DFT results

Compound, Symmetry, Case, Theory, Remark, Result
(001) silicon with Hf₀.₅Zr₀.₅O₂ over an interlayer of SiO₂, -, mean line of the regular Si atoms inside the amorphous SiO2 on the channel's upper face in a stack, PBEsol ΔSCF on HSE06 geometries, one small model of the interface; includes this model's interface dipole, "Si 2p binding energy relative to the Si valence band maximum, calibrated to one measured line 103.02 eV"
H loss from Si₂H₆* to form SiH₃SiH₂* and H* on the Si-terminated (111) facet of C54-type TiSi₂ already bearing 10.3 Cl adatoms per nm², -, in-plane cell area 1.36 nm², r2SCAN+rVV10//rev-vdW-DF2, "the same calculation in rev-vdW-DF2 missed its lab check on clean surfaces' barriers; the layer has a lower arrangement that the search missed; the barrier may be too high, as the path starts above the reactants' lowest state; the surface itself rearranges; counts from the reactant's rearranged layer; the top may be too high, as its layer is in a higher form than the reactant's; may include a further rebuilding of the surface; it binds differently on the clean surface", ΔETS relative to the clean surface (gas-phase reference for both) 1.91 eV
NF₃ on fluorinated wurtzite ZnO(10-10) with 11.9 F/nm², -, "coverage 0.75 × 10¹⁴ cm⁻², molecular state", HSE06-D3//r2SCAN+rVV10, "not checked against measurements; the surface is metastable, as it has a lower form; at best metastable, as a reacted form is lower in r2SCAN+rVV10", "energy of adsorption, negative when adsorption is favorable -0.15 eV"
gaseous MoCl5(SMe), -, name: pentachloro(methanethiolato)molybdenum, ωB97X-D3(BJ), -, shortest distance from the central molybdenum atom to a ligand chlorine atom 2.222 Å; largest Mo–Cl separation between centre and ligand 2.371 Å; R_Mo–S 2.478 Å; smallest ∠(Cl–Mo–Cl) 87 degrees; maximum bond angle θ(Cl-Mo-Cl) 172 degrees; smallest angle subtended at molybdenum by its chlorine and sulfur neighbours 67 degrees
gaseous ZnEt(SH), -, name: ethyl(sulfanyl)zinc, binary-encounter-Bethe (BEB) theory on Hartree-Fock orbitals with an ωB97M-V threshold, not checked against measurements, maximum total EI cross section 12.4 Å²; electron energy at the ionization cross section maximum 70 eV
amorphous SiO₂ (4.1 OH/nm²), -, "etch step (*O)2SiF2 + H2O(g) → (*O)SiF2(OH) + *OH (H2O breaking the Si-O back bond; once the site has reacted with 1 HF), four-coordinate silicon site, initial bond distances 1.57 and 1.57 Å to fluorine, 1.61 and 1.61 Å to oxygen, 1.45 nm² cell", ωB97M-V//r2SCAN+rVV10 with a CCSD(T) cluster correction, "r2SCAN+rVV10 missed its lab check on barriers; a higher saddle may lie on the way; one patch of a glass that a learned potential made; one site of one small amorphous model; the surface is metastable, as it has a lower form", ΔE‡ relative to the adsorbed state 1.76 eV; ΔETS (relative to the separated reactants) 1.04 eV; backward reaction barrier 1.36 eV
"dissociative electron ionisation of an isolated FeF₃ molecule into FeF₂⁺, atomic fluorine and 2 outgoing electrons", -, -, PBE0-D3(BJ)//ωB97X-D3(BJ), not checked against measurements, thermochemical threshold at 0 K 14.19 eV
a-InZnO (In:Zn = 5:1), -, "In atom (bonded to 5 O at 2.03 to 2.18 Å), sample 1, generated by quenching, no defect introduced", LAK on r2SCAN geometries, "such values missed their lab check, which had only other elements; a learned potential made the glass", ¹¹⁵In NMR quadrupolar coupling parameter C_Q -232 MHz
a single Ru adatom on Cu(111) with Ag in a quarter of its top layer, -, -, transition-state theory on r2SCAN+rVV10, "not checked against measurements; the added element's arrangement is assumed; the prefactor is assumed, and may be tenfold off", exchange rate per path with a surface atom at 25 °C 3.6e-06 s⁻¹; exchange rate per path with a surface atom at 100 °C 0.014 s⁻¹; exchange rate per path with a surface atom at 250 °C 180 s⁻¹; exchange rate per path with a surface atom at 400 °C 33000 s⁻¹
iridium cluster (n = 2) on a bare InP(110) substrate, -, "most stable isomer identified, with any surface reaction", DFT-PBEsol, "the same calculation in r2SCAN+rVV10 missed its lab check; an atom lies within the surface; it reacts with the surface, and a lower structure may well be missing", binding energy per atom relative to isolated adatoms (positive = bound) 1.46 eV; formation energy per metal atom (reference: bulk metal) 0.66 eV; binding energy per atom relative to free atoms (positive = bound) 7.72 eV
anatase TiO₂ supercell of 8 formula units with 1 Ga and 1 Sb substituting for Ti, -, "lowest-energy config. found, stress = 0, SG P-42m, ideal anatase axes, a ≤ b, single domain, const. strain, T = 0 K", DFT-PBEsol, the same calculation in r2SCAN+rVV10 missed its lab check, isotropic average of the static dielectric tensor 35.8; total (electronic + ionic) dielectric constant along a 43.6; static εr along b 43.6; static permittivity parallel to the c axis 20.0
bare Ru(0001), -, "MoO2Cl2 adsorbed, 1.01 nm² cell", transition-state theory on rev-vdW-DF2//r2SCAN+rVV10, this method missed its lab check on desorption; the adsorbed molecule has a nearly broken bond, Arrhenius Ea for molecular desorption at 250 °C 2.97 eV; log10 of the molecular desorption rate constant in s⁻¹ at 150 °C -17.6; log10 of the molecular desorption rate constant in s⁻¹ at 250 °C -10.8; log10 of the molecular desorption rate constant in s⁻¹ at 350 °C -6.2; log10 of the molecular desorption rate constant in s⁻¹ at 450 °C -3.0
"V_N near the Al₀.₂₅Ga₀.₇₅N/GaN(0001) interface, with the Al₀.₂₅Ga₀.₇₅N pseudomorphic", -, "1.6 Å into the GaN from interface 1, the Ga face, (0001), of GaN against Al0.25Ga0.75N, at a site bonded to 4 Ga, Fermi level at the VBM of GaN, against N2 molecules", DFT-HSE06, one site in one model; not checked against measurements, E_form(q = +3) 0.17 eV; E_form(q = +2) 0.67 eV; E_form(q = +1) 1.08 eV; E_form(q = 0) 4.16 eV; E_form(q = -1) 7.30 eV
Cl on O's site in amorphous InGaZnO4 (cooled at 270 K/ps), -, "at an O site originally bonded to Zn at 1.89 Å, Zn at 1.95 Å, Zn at 2.10 Å, In at 2.17 Å, Fermi level at the conduction band minimum, against ½Cl2 and ½O2", HISS, a learned potential made the glass; not checked against measurements; one site in one model; includes a lasting rearrangement of the glass, "E_form, charge state +1 0.97 eV; E_form, charge state -1 0.99 eV"
He + Se system (two neutral atoms in free space), -, "different orbitals for different spins, lowest state found", scalar-relativistic r2SCAN, -, Nα − Nβ at R = 2.2 Å 2; Nα − Nβ at R = 2.4 Å 2; Nα − Nβ at R = 2.6 Å 2; Nα − Nβ at R = 2.8 Å 2
the reaction Zr(N(CH3)2)(Cp)* → Zr(Cp)* + N(CH3)2* on Si-terminated ZrSi2(021) (axes c < a < b), -, -, rev-vdW-DF2, -, "d(Zr–N) at the transition state for the bond being cleaved 2.88 Å; abs(ν_imag) at the TS, rigid slab 45 cm-1; net charge on the adsorbate at the saddle point (Bader partitioning) 0.28 e; ZPE correction to Ea,fwd -0.01 eV"
CHCF₂ on the (111) surface of iridium, -, -, RPBE//rev-vdW-DF2, the same calculation in rev-vdW-DF2 missed its lab check, "formation energy referenced to gas-phase CH₄, HF and H₂ 3.79 eV"
Al/Co-terminated (110) face of CoAl with one tungsten atom substituted at a top-layer aluminum site, -, -, BEEF-vdW on rescaled rev-vdW-DF2 geometries, the same calculation in rev-vdW-DF2 missed its lab check on pure metals, "substitution energy of W for Al relative to bulk W and bulk Al 1.67 eV; solute segregation energy (zero at the corresponding site 4.1 Å deep, negative where this site is more stable) 0.03 eV"
one F atom replacing one O atom in amorphous In-Ga-Zn oxide (In:Ga:Zn atomic ratio 2:3:1), -, at an O site with original bond lengths of 1.84 and 1.85 Å (Ga–O) and 2.16 Å (In–O), DD-PBE0, a learned potential made the glass; not checked against measurements; one site in one model, "energy of the oxygen vacancy filling reaction with half a molecule of F₂ (defect charge 0 unfilled and +1 filled, Fermi level at the conduction band minimum, negative if favoured) -3.89 eV; energy of the oxygen vacancy filling reaction with half a molecule of F₂ (defect charge +2 unfilled and +1 filled, Fermi level at the conduction band minimum, negative if favoured) -5.15 eV"
amorphous TiO2 with 4.1 OH per nm², -, "reaction MoCl5 → MoCl4* + Cl* at a full inhibitor layer of (dimethylamino)trimethylsilane (bound by SiMe3(NMe2) + H* → SiC3H9* + C2H7N; 3.4 per nm²), less one molecule per cell,, 1.46 nm² cell, gas at 10 Pa", transition-state theory on rev-vdW-DF2//r2SCAN+rVV10, "not checked against measurements; a product has no bond to the surface, and might desorb; from a constrained structure, not a true saddle; one patch of a glass that a learned potential made; the product can fall back, so it assumes a further step that takes 1 s; with estimated vibrations", "log₁₀ of the net reaction rate per surface site (s⁻¹) at 250 °C, side reactions ignored -4.6; log₁₀ of the net reaction rate per surface site (s⁻¹) at 400 °C, side reactions ignored -6.7; log₁₀ of the net reaction rate per surface site (s⁻¹) at 550 °C, side reactions ignored -8.0"
free-standing (111) slab of nonpolar orthorhombic (Pbcn) ZrO₂ with 4 cation layers, -, "Miller indices referred to a 5.0 × 5.6 × 5.2 Å cell, clean surface", r2SCAN on r2SCAN+rVV10 geometries, not checked against measurements, "bulk energy difference ΔE, parent phase minus monoclinic (P21/c) phase 125.9 meV per cation"
orthorhombic ScSi (scandium monosilicide), Cmcm, 0.2 at.% Sc-rich, PBEsol + dilute-defect thermodynamics, the same calculation in r2SCAN missed its lab check on diffusion in compounds, "c-axis effective activation energy for diffusion mediated by Sc vacancies at 300 °C, E_f + Em 6.23 eV; c-axis effective activation energy for diffusion mediated by Si vacancies at 300 °C, E_f + Em 1.13 eV; Ea = E_f + Em for diffusion along [001] mediated by Sc antisite-vacancy pairs at 300 °C, effective value 1.85 eV; effective Ea of diffusion by the divacancy mechanism at 300 °C, c direction, sum of formation and migration energies 5.01 eV; apparent activation energy for diffusion parallel to c by the Sc interstitial mechanism at 300 °C, formation and migration energies combined 4.57 eV; apparent activation energy for diffusion parallel to c by the Si interstitial mechanism at 300 °C, formation and migration energies combined 6.21 eV"
bare W(110), -, "surface W atom (bonded to 10 W, and to Hf of the adsorbate; 0.2 Å below the adsorbate-free surface's top heavy atom) beside intact adsorbed HfBr4, coverage 0.88 per nm²", r2SCAN on r2SCAN+rVV10 geometries, "at best metastable, as a reacted form is lower", W Bader charge (ground state) -0.38 e; Bader charge of W with the core hole (hole charge included) -0.99 e
"aqueous conversion of [MoO2(C9H6NO)(OH)(H2O)] (distorted octahedral, singlet, ligand bound by 1 phenolic O and 1 ring N) to [MoO2(C9H6NO)(OH)] (trigonal bipyramidal, singlet, ligand bound by 1 phenolic O and 1 ring N)", -, "balanced by liquid water; ligand, in any protonation state: 8-hydroxyquinolinate", r2SCAN-D4/SMD//B3LYP-D4 with no outer waters, not checked against measurements, ΔG° at 25 °C 5.1 kJ/mol
near-interface O vacancy in GeO₂/Ge(001), -, "0.6 Å into the amorphous GeO2 from interface 1, total charge 0, reaction: Ge-Ge + H2O → Ge-OH + H-Ge", DFT-r2SCAN, one path at one site in one model; an end point may not be fully relaxed; may include a change elsewhere in the stack; not checked against measurements, "activation energy for the reverse reaction, Ea,r 1.01 eV"
orthorhombic La₂Ir₃Ge₅, Ibam, "r2SCAN cell and atomic positions, with b > a > c", DFT-r2SCAN, -, "resistivity–mean free path product for transport along a, constant-λ approximation 36.0 ×10⁻¹⁶ Ω m²; (ρ₀λ)_b, constant mean free path 33.5 ×10⁻¹⁶ Ω m²; resistivity–mean free path product for transport along c, constant-λ approximation 30.1 ×10⁻¹⁶ Ω m²; product of bulk resistivity and electron mean free path ρ0λ (constant λ, conductivity averaged over directions) 33.1 ×10⁻¹⁶ Ω m²"
"layered hexagonal phase of Al₀.₈₃Sc₀.₁₇N with a gadolinium cation fraction of 16.7%, constrained to stay flat", -, "0 GPa, Al₃₂Sc₈Gd₈N₄₈ quasirandom supercell, single configuration", r2SCAN+rVV10, -, volume per cation 23.39 Å^3; c-to-a ratio 1.283
"HfO₂ in the tetragonal P42/nmc structure with Ca replacing 6.25% of the cations, charge-balanced by vacancies on 3.12% of the O sites", -, "εxx = εyy = -2% referred to the polar phase's (111) plane, this phase's own lowest-energy orientation, one SQS realization, Hf₃₀Ca₂O₆₂", r2SCAN+rVV10, "the tetragonal cell is distorted, and is tetragonal only on average", average effective coordination number of Ca 6.9; mean bond length around Ca 2.367 Å; average effective coordination number of Hf 6.7; mean bond length around Hf 2.124 Å; average effective coordination number of O 3.4; mean bond length around O 2.132 Å
gaseous Ir(PF3)2, -, name: bis(trifluorophosphine)iridium, binary-encounter-Bethe (BEB) theory on Hartree-Fock orbitals with an ωB97M-V threshold, not checked against measurements; Hartree-Fock's electronic state may differ from DFT's, total electron ionization cross section at 70 eV 15.2 Å²; total electron ionization cross section at 100 eV 15.8 Å²; total electron ionization cross section at 200 eV 13.9 Å²; total electron ionization cross section at 500 eV 8.97 Å²; total electron ionization cross section at 1000 eV 5.65 Å²
gas-phase reaction SiH3(NSi2H6) + NH3 → SiH3(NH2) + disilazane, -, NSi2H6: disilylamido, PBE0-D3(BJ), not checked against measurements, ΔrH(298 K) 15.6 kJ/mol; reaction entropy at 298 K and 1 bar 26 J/(mol K)
amorphous In-Ga-Zn-O (In:Ga:Zn = 4:2:3), -, "O atom (bonded to 2 In, 1 Ga and 1 Zn; 3.67 Å from the defect) at interstitial H (charge -1; as a hydroxyl; nearest metals Zn at 2.5 Å, Zn at 2.5 Å, In at 2.6 Å, In at 2.9 Å and In at 3.0 Å)", DFT-r2SCAN, "not checked against measurements; a learned potential made the glass; it may ionize in a larger cell; metals trap two of the electrons, and in HSE06 such forms are almost never as stable as charge +1; without the cell's charged background, about 0.2 eV higher per unit of positive charge; with the core hole its sign may differ", O 1s XPS binding energy shift (initial-state approximation) referenced to the mean of all O sites in the defect-free film 0.07 eV; initial-state O 1s core-level binding energy shift relative to the same atom in the defect-free structure 0.03 eV
O_i in a-In-Ga-O (In:Ga = 1:2), -, "at a site where it rests at charge 0 as a peroxide ion, with O bonded to Ga at 2.01 Å, Ga at 2.10 Å, In at 2.45 Å, and O bonded to Ga at 1.94 Å, In at 2.33 Å", DFT-r2SCAN, "a learned potential made the glass; not checked against measurements, and a related check on crystals missed; a single hole may be bound too weakly; one site in one model", effective two-electron correlation energy (U_eff) -0.60 eV